DFT results

Within BEEF-vdW, Pt4HgSn7 in P-43m is found to have a magnetic moment of 0.00 μB per atom.
Within r2SCAN+U, Ni5Al6O8(AsO4)4 in C2/m, No. 12 (remark: the magnetic order is undecided) is found to have a magnetic moment of 0.05 μB per atom.
Sc2WB3 in Cmcm, No. 63 was studied in r²SCAN, where its magnetic moment equals 0.00 μB per atom.
Within r2SCAN+rVV10, RbBa2PCl2 in P63/mmc, No. 194 is found to have a magnetic moment of 0.00 μB per atom.